DFT results

SevenNet-0+D3(BJ) (machine-learned potential) gives Cd2MgCaCl8 (space group P2_1/m) (2 + 2 superlattice) a bulk elastic modulus of 20 GPa.
PET-OMat-S (machine-learned potential) predicts that SnMnCu2Se2S2 (space group Fmm2) (1 + 1 superlattice) has a bulk elastic modulus of 60 GPa.
MACE-MPA-0 (machine-learned potential) gives Ti2TaNbRu4 (space group P4/mmm) (1 + 1 superlattice) a bulk elastic modulus of 216 GPa.
PET-OMat-S+D3(BJ) (machine-learned potential) gives Al2B2N2AsP (space group P-6m2) (1 + 1 superlattice) a bulk elastic modulus of 87 GPa.
SevenNet-l3i5 (machine-learned potential) predicts that Ta2ScLaO8 (space group Cm) has a bulk elastic modulus of 84 GPa.
PET-MAD-S 1.6 (machine-learned potential) gives Li4BaNaSi2 (space group Pmm2) (1 + 1 superlattice) a bulk elastic modulus of 27 GPa.
PET-MAD-S 1.6 (machine-learned potential) gives AlSb (space group F-43m) a bulk elastic modulus of 51 GPa. In experiments on it, the bulk modulus is 59.2 GPa.
SevenNet-0 (machine-learned potential) predicts that diamond cubic Si has a bulk elastic modulus of 98 GPa. As measured, it has a bulk modulus of 97.7 GPa (diamond, 0 K).